DFT results

unsupported slab model of β-Ga<sub>2</sub>O<sub>3</sub>(100) built from 6 cation layers of the C2/m crystal, 1 substitutional In on Ga sites per 35 Å² cell, cation layer 2, no adsorbates, 2×1 in-plane supercell, hkl relative to a 12.2 Å × 3.0 Å × 5.8 Å cell; r2SCAN+rVV10 (remark: not checked against measurements); solution energy (taking up bixbyite In2O3 and giving off β-Ga2O3) 0.296 eV per In; change on doping in the vacuum-level step (face near the dopants minus far face) -0.17 eV
m-HfO<sub>2</sub> (001) slab in vacuum (P21/c, 6 cation layers), (2×1) surface supercell, unpassivated, 2 In_Hf + 1 V_O per 53 Å², dopants in the top cation layer; one-shot HSE06 on r2SCAN+rVV10 orbitals and geometries (remark: not checked against measurements); solution energy (taking up bixbyite In2O3 and giving off monoclinic HfO2) 0.008 eV per In
free-standing (110)-cut membrane of rutile-structured TiO<sub>2</sub> (P42/mnm) comprising 6 cationic layers, (2×1) surface supercell, unpassivated, 2 In_Ti + 1 V_O per 38 Å², dopants in the top cation layer; LDA on r2SCAN+rVV10 geometries (remark: not checked against measurements); solution energy (taking up bixbyite In2O3 and giving off rutile TiO2) 0.834 eV per In; change on doping in the vacuum-level step (face near the dopants minus far face) -0.42 eV